Computed values

Crystal; Symmetry; System; Functional; Remark; Result
one In atom on free-standing graphene with a single C vacancy under 2% biaxial tensile strain; -; at the highest point of the minimum-energy path through the sheet; r2SCAN+rVV10; -; "distance from the sheet's mid-plane 0.06 Å; Bader charge of In 1.27 e; Hirshfeld moment of In 0.06 μB; net spin moment 1 μB; shortest In-C distance 1.91 Å; deformation energy of the sheet 2.90 eV"
4H-SiC(0001) with 1 ML OH (one per top Si atom); -; reaction O-H* + Ti(NMe2)4 → O-Ti(NMe2)3* + HNMe2 (first ligand exchange), A = 0.98 nm² per surface cell; ωB97M-V//r2SCAN+rVV10; "r2SCAN+rVV10 missed its lab check on barriers; on the hexagonally stacked one of this polytype's two terraces"; "activation barrier (from the adsorbed state) 0.33 eV; transition-state energy (relative to the separated reactants) -0.49 eV; reverse barrier (from the adsorbed products) 0.35 eV"
oxygen vacancy near the interface of silicon (001) with HfSiO₄; -; HfSiO₄/Si(001) interface 1 (upper Si face), 7.1 Å into the a-HfSiO₄, site coordinated by 2 Hf and 1 Si; TASK; "one site in one model; one charge is only metastable; the same calculation in HSE06 missed its lab check"; transition level above valence band of Si (+1/0) -0.04 eV
reaction Mo(CH2CHCH2)Cp(CO)2* → Mo(CH2CHCH2)(CO)2* + (Cp)* on Mo(110) precovered with 9.1 NH per nm²; -; in-plane cell area 1.75 nm²; rev-vdW-DF2; "the layer has a lower arrangement that the search missed; the layer rearranges into a higher form than its reference, and a lower one may exist; a lower path may have been missed; DFT didn't follow the whole path"; "Mo-C distance in the transition state (breaking bond) 3.36 Å; magnitude of the transition state's imaginary frequency (rigid slab) 45 cm-1; net Bader charge on the adsorbate in the transition state -3.03 e; zero-point correction to the forward barrier -0.16 eV"
perovskite-type BaZrO₃ co-doped on the Ba sublattice with 1 La and 1 Li per 8 formula units; -; stress-free Pm cell, most stable ordering found, pseudocubic frame with a ≤ b ≤ c, single-domain state at 0 K, strain held fixed; DFT-PBEsol; "the same calculation in r2SCAN+rVV10 missed its lab check; a very soft mode makes the permittivity uncertain along one axis; the cell is polar, so this may be a frozen ferroelectric's response"; "mean static permittivity 68.3; static permittivity along a 69.4; static permittivity along b 50.6; static permittivity along c 85.1"
step CCCHCC* → CCHCC* + C* on θ-CuAl₂(101) terminated by both Al and Cu; -; -; r2SCAN+rVV10//rev-vdW-DF2; "not checked against measurements; the surface itself rearranges"; reaction energy (each species adsorbed separately) 0.95 eV
GaAl₃P₄; No. 215; Ru substitutional on Ga, ordered compound, μi set to the pure elements; rev-vdW-DF2 with HSE06 band edges; not checked against measurements; "formation energy with Fermi level in mid gap 2.39 eV; most stable charge with Fermi level in mid gap 0.00 e"
amorphous In-Ga-Zn-O (In:Ga:Zn = 2:1:1); -; "Ga atom (bonded to 4 O; to 5 O without the defect; 2.17 Å from the defect) at an O vacancy (charge +2; the missing O was bonded to 1 In, 2 Ga and 1 Zn; nearest metals In at 1.9 Å, Ga at 2.2 Å, Zn at 2.2 Å, Ga at 2.3 Å and Zn at 2.9 Å)"; DFT-r2SCAN; "such values missed their lab check; a learned potential made the glass"; "quadrupole coupling C_Q of ⁷¹Ga -10.1 MHz; field-gradient asymmetry η 0.65"
an adatom of Cr on free-standing monolayer phosphorene; -; -; rev-vdW-DF2; "the same atoms are lower as another defect; such values missed their lab check"; "transition level above valence band (+1/0) 0.24 eV; transition level below conduction band (+1/0) 0.54 eV; transition level relative to the vacuum level (+1/0) -4.92 eV"
rutile TiO₂ with 2 Ti replaced by Zn and 4 by Sb in a supercell of 12 formula units; -; lowest arrangement found, stress-free, space group Cmmm; HSE06 on r2SCAN+rVV10 geometries; not checked against measurements; calculated band gap 3.34 eV
acid dissociation [Zr(C₄H₃O₆)(OH)(H₂O)₄] ⇌ [Zr(C₄H₃O₆)(OH)₂(H₂O)₂]⁻ + H₂O + H⁺ in aqueous solution; -; ligand, in any protonation state: L-tartrate; r2SCAN-D4/SMD//B3LYP-D4 with 12 explicit outer waters; "the same calculation in ωB97M-V/SMD missed its lab check; the method's mean absolute error on like measurements is 2.6 log units"; pKa at 25 °C 2.0
amorphous InGaZnO₄; -; "In atom (neighbours O at 2.06, 2.08, 2.11, 2.18 and 2.18 Å; nearest metal Zn at 3.24 Å; 2.16 Å from the defect) at an O vacancy (charge +2; the missing O was bonded to 2 In and 2 Ga; nearest metals In at 2.2 Å, Ga at 2.3 Å, Ga at 2.4 Å, In at 2.7 Å and Ga at 3.3 Å)"; LAK on r2SCAN geometries; "such values missed their lab check, which had only other elements; a learned potential made the glass"; "quadrupole coupling C_Q of ¹¹⁵In 200 MHz; field-gradient asymmetry η 0.89"